Simulation summary

KPuSnF6 in P3 by r2SCAN+U → electric field gradient Vzz at K 3.48 ×10²¹ V/m², K quadrupolar asymmetry parameter ηQ 0.00, K NQCC (absolute value) 5.07 MHz, frequency of the uppermost K NQR line 2.54 MHz, electric field gradient Vzz at Sn -7.90 ×10²¹ V/m², Sn quadrupolar asymmetry parameter ηQ 0.00
Ti2Pd9Sn in P4/mmm by r²SCAN → absorption cross section per unit volume of a small sphere in water from 400 to 700 nm 9.3 μm²/μm³, absorption cross section per unit volume of a small sphere in water from 700 to 1350 nm 2.3 μm²/μm³